DFT results

Pt diffusion along the coincident-site Rh(111)/SiO₂(0001) heterointerface (O-terminated α-quartz SiO₂), near-coincidence 13:4 cell, rotated through 13.9°, SiO₂ layer under -1.5% and -1.5% in-plane strain; RPBE (remark: the same calculation in r2SCAN missed its lab check; an idealized interface); Pt_Rh–V_Rh pair migration barrier along [1̄01]: 2.01 eV; Pt_Rh–V_Rh pair migration barrier along [12̄1]: 2.01 eV; platinum interstitial or interstitialcy migration barrier in the [1̄01] direction: 2.17 eV; platinum interstitial or interstitialcy migration barrier in the [12̄1] direction: 2.17 eV